formula; system; method; remark; result
low-density amorphous InGaZnO₄ (5.24 g/cm³); "O atom (bonded to 1 In and 2 Ga; 2.87 Å from the defect) at an O vacancy holding one H (charge -1; as H on metal; the missing O was bonded to 2 Ga and 1 Zn; nearest metals Zn at 1.5 Å, Ga at 1.7 Å, Ga at 2.1 Å, In at 3.3 Å and In at 3.8 Å)"; HSE06 on r²SCAN geometries; "such values missed their lab check; a learned potential made the glass; metals trap two of the electrons, and in HSE06 such forms are almost never as stable as charge +1"; electric quadrupole coupling constant C_Q of the O-17 nucleus 3.42 MHz
amorphous In-Ga-Zn oxide (In:Ga:Zn = 2:3:1); "O atom (bonded to 3 Ga and 1 Zn; 3.50 Å from the defect) at an O vacancy (charge 0; the missing O was bonded to 1 In and 2 Ga; nearest metals Ga at 1.5 Å, Ga at 1.5 Å, In at 2.3 Å, Ga at 2.7 Å and Ga at 3.5 Å)"; LAK on r²SCAN geometries; "such values missed their lab check; a learned potential made the glass"; electric quadrupole coupling constant C_Q of the O-17 nucleus 2.59 MHz
amorphous In-Ga-Zn-O (In:Ga:Zn = 2:1:1); O atom (bonded to 1 In, 1 Ga and 1 Zn at 1.84 to 2.09 Å), undefected host, quenched structure no. 3; r2SCAN; "such values missed their lab check; a learned potential made the glass"; "electric quadrupole coupling constant C_Q of the O-17 nucleus 5.70 MHz; electric-field-gradient (EFG) asymmetry η 0.24"
amorphous In-Ga-Zn-O (In:Ga:Zn = 10:1:1); "O atom (bonded to 4 In; 2.77 Å from the defect) at an O vacancy (charge +2; the missing O was bonded to 3 In; nearest metals In at 1.7 Å, In at 2.3 Å, In at 2.4 Å, In at 3.1 Å and In at 3.3 Å)"; r2SCAN; "such values missed their lab check; a learned potential made the glass; includes a lasting rearrangement of the glass"; "electric quadrupole coupling constant C_Q of the O-17 nucleus -2.51 MHz; electric-field-gradient (EFG) asymmetry η 0.28"